Computed values

Compound; System; Theory; Shortest Zn-Zn distance within the cluster [Å]; Shortest distance to a surface O atom [Å]; Net Bader charge on the cluster [e]; Net Hirshfeld spin moment on the cluster [μB]; Adhesion energy against the free cluster frozen in this shape (positive if bound) [eV]
Zn_3 adsorbed on the (2×1) O/W(110) surface with 0.50 ML O in triply coordinated sites; lowest flat-lying form; r²SCAN+rVV10; 2.57; 2.64; 0.36; 0.0; 4.08